DFT results

Task: estimate the RPBE//r²SCAN+rVV10 result for the reaction SiHCl3(g) → SiHCl2* + Cl* (dissociative adsorption) at two neighbouring top atoms (bare Si and bare Si) on H-covered Si(111) surface, apart from the reacting sites (1.15 nm² slab cell) (remark: not checked against measurements).
Answer: ΔE_ads before reaction (negative if bound) 0.20 eV and reaction energy from separated reactants to product -1.74 eV